In1 La4 Te3 (100) (I4/mmm), slab thickness = 6.4 Å; DFT (PBEsol); DOS within ~0.2 eV of E<sub>F</sub>: 0.639 states/eV per atom
trivanadium tetrasulfide (V<sub>3</sub>S<sub>4</sub>) (C2/m); DFT-LDA (remark: not the ground state); DOS within ~0.2 eV of E<sub>F</sub>: 0.593 states/eV per atom; spin polarization near the Fermi level: 6.55 %; largest on-site spin moment: 1.644 μB
titanium trialuminide (TiAl<sub>3</sub>), (111) slab, approximately 11 Å thick, with Pt on the outermost Al sites; DFT (PBEsol); DOS within ~0.2 eV of E<sub>F</sub>: 0.677 states/eV per atom
Co4 Fe1 Pt5 (Pmmm); r2SCAN meta-GGA; DOS within ~0.2 eV of E<sub>F</sub>: 0.689 states/eV per atom; spin polarization near the Fermi level: -57.24 %; largest on-site spin moment: 3.342 μB
Ru5 V4 Zr1 (110) (P4/mmm), slab thickness = 6.3 Å; HSE06 hybrid DFT; DOS within ~0.2 eV of E<sub>F</sub>: 0.564 states/eV per atom
Pd7Al3 (C2/m); r2SCAN meta-GGA; DOS within ~0.2 eV of E<sub>F</sub>: 0.286 states/eV per atom
Ir1 V11 (001) (Immm), slab thickness = 18.7 Å; r2SCAN+SOC; DOS within ~0.2 eV of E<sub>F</sub>: 1.161 states/eV per atom
B20 chromium monogermanide (001), slab thickness = 9.4 Å; DFT-LDA (remark: doubtful); DOS within ~0.2 eV of E<sub>F</sub>: 0.920 states/eV per atom; spin polarization near the Fermi level: 9.72 %; largest on-site spin moment: 0.989 μB
Ge2 Ni3 Si1 Ti3 (10-10) (P-62m), slab thickness = 16.0 Å; HSE06 hybrid DFT; DOS within ~0.2 eV of E<sub>F</sub>: 0.395 states/eV per atom
Ag3ZnIn8 (Pm-3m), (111) surface, 3.8 Å film; r2SCAN meta-GGA (remark: doubtful); DOS within ~0.2 eV of E<sub>F</sub>: 0.204 states/eV per atom
ZrTiZnGa (I-4m2), (100) surface, 6.2 Å film; r2SCAN+D3(BJ)-ATM; DOS within ~0.2 eV of E<sub>F</sub>: 0.993 states/eV per atom
Al3 Fe2 Ir1 (110) (P4/mmm), slab thickness = 4.1 Å; r2SCAN meta-GGA (remark: doubtful); DOS within ~0.2 eV of E<sub>F</sub>: 0.446 states/eV per atom
La4 O1 Sn2 (100) (I4/mmm), slab thickness = 9.6 Å; DFT (PBEsol); DOS within ~0.2 eV of E<sub>F</sub>: 1.229 states/eV per atom
Co3 Ir1 Te8 (C2/m), 2D form, 2 monolayers; rVV10; DOS within ~0.2 eV of E<sub>F</sub>: 0.621 states/eV per atom
Hf2 In1 Mn1 (110) (P4/mmm), slab thickness = 4.4 Å; DFT-LDA; DOS within ~0.2 eV of E<sub>F</sub>: 0.995 states/eV per atom
Ir1 La2 (10-10) (P-3m1), slab thickness = 14.6 Å; MGGAC; DOS within ~0.2 eV of E<sub>F</sub>: 1.000 states/eV per atom